We ran r2SCAN on HSE06 geometries on the nitrogen-barium pair (N(O)–Ba(Hf)) in monoclinic HfO2 [P21/c, no. 14] (charge +2, spin 1/2, on the O site with 3 Hf at a mean 2.08 Å, about C1 symmetry, nucleus: O with 3 Hf at 2.06 to 2.10 Å, 2.53 Å from the atom with the most spin) and found that its ¹⁷O quadrupole coupling constant is -0.99 MHz and its spin density integrated over the atom's Voronoi cell is 0.026 electrons.